Computed values

1. scheelite hafnium germanate, (001) slab, 5.3-Å-thick slab: DFT (r2SCAN) IP 7.77 eV
2. orthorhombic titanium orthosilicate (Cmmm), (010) slab, 12.5-Å-thick slab: PBE+U IP 7.51 eV
3. monoclinic hafnium zirconate (C2/m), 2D slab, number of layers: 2: rev-vdW-DF2 IP 8.12 eV
4. ScAlN$_2$, thin film exposing the (11$\bar{2}$0) face, approx. thickness: 8 Å, orientation: {110} (parent cubic basis), substitution: In for outermost Al: PW91 IP 3.68 eV
5. Ge5Si (P3m1), (11-20) surface, 8.1 Å film, hydrogen-capped: RPBE IP 4.47 eV
6. GaAlP2 (P3m1), (11-20) surface, 9.6 Å film: DFT (PBEsol) IP 5.63 eV
7. Sb2S3 (R-3m), sheet, 3 layers: PBE+D3 IP 5.71 eV
8. low quartz (silicon(IV) oxide), (0001) slab, 5.5-Å-thick slab: HSE06@PBE IP 9.63 eV [lab value: SiO2 (amorphous): ionisation energy = 9.4 eV]
9. zinc-blende GaAs (F-43m), (110) surface, 16.1 Å film: vdW-DF-C09 IP 4.87 eV [lab value: ionisation energy = 5.5 eV (zinc blende, single crystal, (110) face, cleaved in UHV)]
10. wurtzite CdS (P63mc), (11-20) surface, 8.4 Å film: hybrid DFT (HSE06) IP 6.77 eV [lab value: CdS (P63mc): ionisation energy = 7.21 eV]
11. Mg5S4Se (R3m), (11-20) surface, 6.0 Å film: PBE+D3 IP 5.83 eV
12. orthorhombic GeSiO$_4$ (Cmmm), (100) slab, 12.3-Å-thick slab: DFT-LDA IP 8.34 eV
13. germanium(II) telluride, thin film exposing the (10$\bar{1}$0) face, ca. 7 Å thick, outermost tellurium exchanged for sulfur: r2SCAN+SOC IP 5.01 eV
14. B1 common salt, (110) slab, 14.1-Å-thick slab: DFT (PBE) IP 6.26 eV [lab value: NaCl (Fm-3m): ionisation energy = 8.54 eV (photoelectric threshold)]
15. Na3As-type trisodium antimonide, (0001) slab, 19.1-Å-thick slab: SCAN IP 2.90 eV [lab value: Na3Sb (P63/mmc): ionisation energy = 3.1 eV (film, effective photoemission threshold of photocathode)]
16. rhombohedral thallium antimony ditelluride (R$\bar{3}$m), (11$\bar{2}$0) slab, 11.2-Å-thick slab: DFT (PBE) IP 4.30 eV